Calculated properties

At the PET-OMAD-S (machine-learned potential) level, La4PPdSSe (P2/m) shows a ΔHf of -1.6 eV/atom.